Simulation summary

According to PBEsol ΔSCF on r2SCAN+rVV10 geometries, a C atom (in CH3; bonded to 3 H, and to C of the surface) of reacted AlMe2Cl (split into CH3AlCl (on O) and C2H6 (with CH3 from the slab, with no bond to the surface)) on α-cristobalite SiO₂(101) slab carrying 4.9 OCH₃ per nm² of surface (areal coverage of 0.61 per square nanometer) (remark: its lab check passed, but had no case like this; other products may be lower) has a BE(C 1s) relative to E_vac of the surface prior to adsorption (single-line experimental calibration) of 289.00 eV.
According to RPBE ΔSCF on r2SCAN+rVV10 geometries, a C atom (bonded to 2 H, C and Zn; one of 2 alike) of intact adsorbed ZnEt2 on Cu(111) (clean surface) (areal coverage of 0.67 per square nanometer) (remark: its lab check passed, but had no case like this; at best metastable, as a reacted form is lower) has a C 1s core-level binding energy relative to EF (calibrated against one experimental peak) of 283.05 eV.
At the r2SCAN ΔSCF on r2SCAN+rVV10 geometries level, a C atom (bonded to H, 2 C and Zr; one of 5 alike) of intact adsorbed ZrCp(NMe2)3 on fluorinated monoclinic HfO2(-111), with 18.3 F per nm² (coverage 0.76 per nm²) (remark: its lab check passed, but had no case like this; the surface is metastable, as it has a lower form; partly dissociated, with a bond stretched by over 18%; a bond of the surface opens) shows a BE(C 1s) relative to E_vac of the surface prior to adsorption (single-line experimental calibration) of 291.11 eV.